DFT results

1. Ba3TiO5 in I4/mcm, tetragonal, mobile holes (h⁺): HSE06 with spin–orbit coupling maximum power factor per unit relaxation time (PF/τ) at 300 K 41 ×10¹⁰ W/(m K² s), maximum power factor per unit relaxation time (PF/τ) at 600 K 74 ×10¹⁰ W/(m K² s), maximum power factor per unit relaxation time (PF/τ) at 900 K 89 ×10¹⁰ W/(m K² s)
2. Cs2Li2SiO4 in P-1, triclinic: r²SCAN lattice vibrational free energy at 50 K 67 meV atom⁻¹, lattice vibrational free energy at 100 K 64 meV atom⁻¹, lattice vibrational free energy at 200 K 50 meV atom⁻¹, lattice vibrational free energy at 298 K 30 meV atom⁻¹, lattice vibrational free energy at 600 K -70 meV atom⁻¹, lattice vibrational free energy at 1000 K -256 meV atom⁻¹
3. SrCa4Se5 in C2/m, monoclinic, at 300 K: r2SCAN+rVV10 lattice thermal conductivity κ_L 8.7 W m⁻¹ K⁻¹, isotopically pure lattice thermal conductivity 9.2 W m⁻¹ K⁻¹, lattice thermal conductivity κ_L for 100 nm grains 5.5 W m⁻¹ K⁻¹, lattice component of thermal diffusivity 5.9 mm²/s, C_V/V 1.48 MJ/(m³ K), anharmonic phonon linewidth as a percentage of phonon frequency (weighted by heat capacity) 0.82
4. Ba4InTaO8 in Cmmm, orthorhombic, at 300 K: r²SCAN wavenumber below which vibrational modes carry 50% of the heat current 51 cm^-1, wavenumber below which vibrational modes carry 90% of the heat current 255 cm^-1
5. ZrNiGe in Pnma, orthorhombic: r²SCAN average vibrational frequency of the zirconium atoms 175 cm^-1, average vibrational frequency of the nickel atoms 175 cm^-1, average vibrational frequency of the germanium atoms 201 cm^-1
6. Ho2O2(CN2) in P-3m1, trigonal, mobile holes (h⁺): r2SCAN with spin–orbit coupling thermoelectric power at 300 K and a carrier density of 1e+18 cm⁻³ 722 uV/K, thermoelectric power at 300 K and a carrier density of 1e+19 cm⁻³ 524 uV/K, thermoelectric power at 300 K and a carrier density of 1e+20 cm⁻³ 326 uV/K, thermoelectric power at 300 K and a carrier density of 1e+21 cm⁻³ 137 uV/K
7. InSbS3 in Pnma, orthorhombic, at 300 K: r2SCAN+rVV10 median heat-carrier MFP 9.0 nm, v_median of heat-carrying phonons 1.7 km/s, median relaxation time τ of the heat carriers 5.9 ps
8. AgCuIn2Te2Se2 in C2, monoclinic, mobile electrons: HSE06 with spin–orbit coupling maximum PF/τ at 900 K with a Seebeck coefficient of at least 100 μV/K in magnitude 5.6 ×10¹⁰ W/(m K² s)
9. chalcomenite (CuSeO3·2H2O): r2SCAN and HSE06 elastic tensor component C11 65.1 GPa, elastic tensor component C12 47.5 GPa, elastic tensor component C13 41.8 GPa, elastic tensor component C22 81.7 GPa, elastic tensor component C23 35.3 GPa, elastic tensor component C33 53.2 GPa
10. olivine-type Mg2GeS4, at 600 K: r²SCAN lattice thermal conductivity (κ_l) along [100] 1.6 W m⁻¹ K⁻¹, κ_L along b 2.1 W m⁻¹ K⁻¹, lattice thermal conductivity along the c axis 2.8 W m⁻¹ K⁻¹
11. CaWO4 in I41/a, at 600 K: r²SCAN lattice thermal conductivity κ_L 1.7 W m⁻¹ K⁻¹, isotopically pure lattice thermal conductivity 1.7 W m⁻¹ K⁻¹, lattice thermal conductivity κ_L for 100 nm grains 1.6 W m⁻¹ K⁻¹, lattice component of thermal diffusivity 0.59 mm²/s, C_V/V 2.91 MJ/(m³ K), anharmonic phonon linewidth as a percentage of phonon frequency (weighted by heat capacity) 5.5
12. CaAl2O(BO3)2 in R-3c: r²SCAN average vibrational frequency of the calcium atoms 213 cm^-1, average vibrational frequency of the aluminum atoms 485 cm^-1, average vibrational frequency of the boron atoms 918 cm^-1, average vibrational frequency of the oxygen atoms 513 cm^-1
13. BaSiO3 in R-3m: r²SCAN rms atomic displacement of barium per Cartesian direction at 0 K 0.033 angstrom, rms atomic displacement of silicon per Cartesian direction at 0 K 0.042 angstrom, rms atomic displacement of oxygen per Cartesian direction at 0 K 0.053 angstrom
14. TeOF2 in P21, monoclinic: r2SCAN and r2SCAN+rVV10 maximum polar-mode LO frequency ω_LO 819 cm^-1
15. Sc2CoAl4Ge2 in I4/mmm, tetragonal: r²SCAN ħω_ph at 50% of cumulative ρ(77 K) 20 meV
16. monoclinic copper niobate in P21/c, monoclinic: r²SCAN rms atomic displacement of copper per Cartesian direction at 298 K 0.082 angstrom, rms atomic displacement of niobium per Cartesian direction at 298 K 0.064 angstrom, rms atomic displacement of oxygen per Cartesian direction at 298 K 0.081 angstrom